DFT results

formula  space group  case  method  remark  result
Mg$_5$ZnO$_6$  C2/m  F dopant on an O site (FO) (next to 4 Mg and 2 Zn), 1 out of 12  DFT-r2SCAN  doubtful  net μ$_{spin}$ per cell 0.125 μB; largest local magnetic moment (spin contribution) 0.018 μB
ZrSn$_3$S$_8$  C2/m  Sb dopant on a S site (SbS) (site 3 of 4), 12.5% Sb substitution  DFT (LDA)  doubtful  net μ$_{spin}$ per cell 0.203 μB; largest local magnetic moment (spin contribution) 0.030 μB
Mg2Ga3AlO8  Cm  F substituting for O (site 6 of 6), 6.25% F  DFT-PBE  doubtful  net μ$_{spin}$ per cell 0.124 μB; largest local magnetic moment (spin contribution) 0.038 μB
Sc3InN4  P4/mmm  Zn substituting for In, 1 in 4  DFT-PBE  doubtful  net μ$_{spin}$ per cell 0.261 μB; largest local magnetic moment (spin contribution) 0.049 μB
LaRbS₂  R3̄m  phosphorus replacing sulfur, 1 in 14  DFT-PBEsol  -  net μ$_{spin}$ per cell 1 μB; largest local magnetic moment (spin contribution) 0.480 μB
HfSn$_2$SiO$_8$  Cmmm  N dopant on an O site (NO) (next to 1 Si), 1 out of 16  DFT-PBEsol  -  net μ$_{spin}$ per cell 0.998 μB
BaS$_2$  C2/c  neutral Ba vacancy (VBa), 24-site supercell  DFT-PBE  -  net μ$_{spin}$ per cell 1.946 μB; largest local magnetic moment (spin contribution) 0.104 μB
In$_2$GaAlAs$_4$  R3m  neutral antisite Al on the As sublattice (AlAs) (next to 1 Ga and 3 In), 32-site supercell  DFT-PBEsol  doubtful  net μ$_{spin}$ per cell 0.194 μB; largest local magnetic moment (spin contribution) 0.014 μB
InGaAlN$_3$  Imm2  Cd dopant on an In site (CdIn), 1 out of 5  revPBE+D3(BJ)  -  net μ$_{spin}$ per cell 0.975 μB; largest local magnetic moment (spin contribution) 0.081 μB
MoTe$_2$  -  Sb dopant on a Te site (SbTe) in a sheet, 12.5% Sb substitution  DFT-PBEsol  doubtful: the moment doesn't fit the electron count, so bands are partly filled on this k-mesh  net μ$_{spin}$ per cell 0.749 μB; largest local magnetic moment (spin contribution) 0.125 μB
Sr3ZrTi2O9  P-3  Nb substituting for Ti, 1 in 6  DFT-PBEsol  doubtful  net μ$_{spin}$ per cell 0.402 μB; largest local magnetic moment (spin contribution) 0.039 μB
InGa$_3$Se$_4$  -  Zn dopant on an In site (ZnIn) in a sheet, 1 out of 4  DFT-r2SCAN  -  net μ$_{spin}$ per cell 1 μB; largest local magnetic moment (spin contribution) 0.103 μB
Li$_2$ZnGeO$_4$  Pc  N dopant on an O site (NO) (site 3 of 4), 6.25% N substitution  DFT-PBE  -  net μ$_{spin}$ per cell 1 μB; largest local magnetic moment (spin contribution) 0.277 μB
Ga$_5$Al$_3$N$_8$  P3m1  neutral Ga vacancy (VGa) (site 5 of 5), 48-site supercell  DFT-PBE  -  net μ$_{spin}$ per cell 3 μB; largest local magnetic moment (spin contribution) 0.538 μB
In$_3$GaO$_6$  R3  Mg dopant on a Ga site (MgGa), 1 out of 4  DFT-PBE  doubtful: the moment doesn't fit the electron count, so bands are partly filled on this k-mesh  net μ$_{spin}$ per cell 0.568 μB; largest local magnetic moment (spin contribution) 0.036 μB
Li$_4$Mg$_2$SiSn  Cmm2  neutral antisite Mg on the Li sublattice (MgLi) (site 1 of 5), 32-site supercell  DFT-PBEsol  doubtful  net μ$_{spin}$ per cell 0.391 μB; largest local magnetic moment (spin contribution) 0.006 μB